| formula | space group | case | method | result | observed |
|---|---|---|---|---|---|
| NiCo2Si6 | C2/m, monoclinic | - | optB88-vdW | density of states within about 0.4 eV of the Fermi level 0.238 states/eV per atom | - |
| Mo2W (010) | Fmmm, orthorhombic | slab thickness = 11.1 Å | DFT-PBE | work function 4.6 eV | - |
| Al3GaSb2As2 | Amm2, orthorhombic | As_Al (q = 0) (site 2 of 2), cell size N_atoms = 32 | DFT-PBEsol | mean outward shift of the defect site's first shell of neighbours 0.104 Å; largest shift of a host atom 0.160 Å | - |
| Mo4W3 (110) | C2/m, monoclinic | slab thickness = 8.6 Å | DFT-PBEsol | density of states within about 0.2 eV of the Fermi level 0.871 states/eV per atom | - |
| molybdenum disulphide | - | Re_Mo in a sheet, substitution level 1/12 | DFT-PBE | lattice constant a 3.195 Å; height between the outermost atoms 3.112 Å; mean distance from the doped site to its 6 nearest neighbours 2.389 Å; change in area per atom 0.812 % | - |
| HgAg5ScZr | Amm2, orthorhombic | - | MACE-MPA-0 (machine-learned potential) | bulk modulus 78 GPa | - |
| SnGe2SeTe2 | Cm, monoclinic | - | PET-OMat-S (machine-learned potential) | formation energy -0.2 eV/atom | - |
| monoclinic zirconium dioxide | - | V_O (q = 0) (4-fold site), cell size N_atoms = 24 | DFT (LDA) | computed widest gap near the Fermi level 2.180 eV; computed gap between filled and empty levels 0.904 eV | undoped ZrO2 (monoclinic, P21/c): band gap = 5.83 eV (direct) |